Computed values

rhombohedral LaYSe2 in R-3m; r2SCAN+rVV10; minimum Y–Se interatomic distance: 2.87 Å; minimum La–Se interatomic distance: 3.04 Å
tetragonal Mg5IrAu in P4/mmm; r²SCAN; minimum Mg–Ir interatomic distance: 2.68 Å; nearest-neighbour spacing d(Mg–Mg): 2.81 Å; minimum Mg–Au interatomic distance: 2.91 Å
monoclinic CaV3O(PO4)3 in P2_1; r2SCAN+U; minimum P–O interatomic distance: 1.52 Å; minimum V–O interatomic distance: 1.87 Å; minimum Ca–O interatomic distance: 2.42 Å
orthorhombic IrAgZn6 in Pmm2; r²SCAN; nearest-neighbour spacing d(Zn–Zn): 2.54 Å; minimum Ir–Zn interatomic distance: 2.63 Å; minimum Ag–Zn interatomic distance: 2.69 Å
Mg2RuSn in P63/mmc; r²SCAN; minimum Ru–Sn interatomic distance: 2.62 Å; minimum Mg–Ru interatomic distance: 2.82 Å
C4H6NiO6 in P21/c; r2SCAN+U+rVV10; minimum H–O interatomic distance: 1.00 Å; minimum H–C interatomic distance: 1.09 Å; minimum C–O interatomic distance: 1.26 Å; minimum Ni–O interatomic distance: 2.00 Å
orthorhombic LaAgZn2 in Pnma; r²SCAN; nearest-neighbour spacing d(Zn–Zn): 2.62 Å; minimum Ag–Zn interatomic distance: 2.70 Å; minimum La–Zn interatomic distance: 3.09 Å
monoclinic Sr(SH)2·2H2O in C2/m; r2SCAN+rVV10; minimum O–H interatomic distance: 0.98 Å; minimum H–S interatomic distance: 1.35 Å; minimum Sr–O interatomic distance: 2.56 Å